We ran r²SCAN+rVV10 on the CdMgSr₃Sb₂Te₂(0001) surface [R3m] and found that its surface energy is 0.6 J/m2.